Simulation summary

## trigonal CsCr(SeO4)2 (#147)
r²SCAN results
enthalpy of formation: -1.32 eV per atom

## SrCCl (C2/m)
r²SCAN results
enthalpy of formation: -1.47 eV per atom

## hexagonal ZrIr6Si4 (#187)
r²SCAN results
enthalpy of formation: -0.83 eV per atom

## orthorhombic Y2RuB6 (#55)
r²SCAN results
enthalpy of formation: -0.73 eV per atom

## tetragonal Mg2Ni5AlB2 (#127)
r²SCAN results
enthalpy of formation: -0.40 eV per atom

## bismuth-V
r2SCAN+rVV10 results
enthalpy of formation: 0.19 eV per atom

## tetragonal LaIr4Sn6 (#121)
r²SCAN results
enthalpy of formation: -0.48 eV per atom

## AgCuIrF6 (P42nm)
r²SCAN results
enthalpy of formation: -1.50 eV per atom

## cubic LiCe(BH4)3Cl (#217)
r²SCAN results
enthalpy of formation: -0.49 eV per atom

## tetragonal ScVPt6 (#123)
r²SCAN results
enthalpy of formation: -0.82 eV per atom

## rhombohedral Ag6MnBr12 (#148)
r2SCAN+U+rVV10 results
enthalpy of formation: -0.45 eV per atom

## orthorhombic PdIrVS4 (#74)
r²SCAN results
enthalpy of formation: -0.67 eV per atom

## orthorhombic Na2PdSiP2 (#72)
r²SCAN results
enthalpy of formation: -0.48 eV per atom

## monoclinic NaLiGaBr3 (#11)
r2SCAN+rVV10 results
enthalpy of formation: -1.30 eV per atom

## K2Ru(OH)6 (P-1)
r²SCAN results
enthalpy of formation: -1.28 eV per atom

## tetragonal NaCuGa2Se4 (#82)
r²SCAN results
enthalpy of formation: -0.74 eV per atom

## monoclinic Mg2Rh2Ga3 (#12)
r²SCAN results
enthalpy of formation: -0.56 eV per atom

## orthorhombic Ba5Ca7 (#25)
r²SCAN results
enthalpy of formation: 0.02 eV per atom

## monoclinic SrLaNiTaO6 (#8)
r2SCAN+U results
enthalpy of formation: -3.09 eV per atom

## monoclinic CuAlI2Br2 (#5)
r2SCAN+rVV10 results
enthalpy of formation: -0.76 eV per atom

## monoclinic double perovskite Sr2MnTeO6
r2SCAN+U results
enthalpy of formation: -2.42 eV per atom

## monoclinic Rb2NaBP2 (#12)
r2SCAN+rVV10 results
enthalpy of formation: -0.53 eV per atom

## rhombohedral BaMgRh2 (#166)
r²SCAN results
enthalpy of formation: -0.27 eV per atom

## K4TcO5 (I4)
r²SCAN results
enthalpy of formation: -1.72 eV per atom